Calculated properties

Calculations on the reaction Ru(tmm)(CO)3 → Ru(tmm)(CO)2* + CO* (Ru(tmm)(CO)3 = tricarbonyl(trimethylenemethane)ruthenium) at a full inhibitor layer of hexanethiol (bound by HexSH → C6H13S* + ½ H2; 5.6 per nm²) on clean TiN(100) surface (1.78 nm² cell) with optB88-vdW//r2SCAN+rVV10 (remark: not checked against measurements; from a constrained structure, not a true saddle; its electronic state is in doubt; other bonds change too) yield a barrier height measured from the adsorbed state of 7.31 eV.